Simulation summary

Compound; Space group; Case; Theory; Remark; Result
PdSeS; Pca2_1; Pd(i)^0 center, 24-atom cell, from the pure elements; PBE; doubtful: it relaxed to a cell whose proportions differ from the given one's by over 8%; defect formation enthalpy ΔH_f 0.70 eV
GaS; -; atomically thin sheet; HSE06@PBE; -; electron affinity 3.58 eV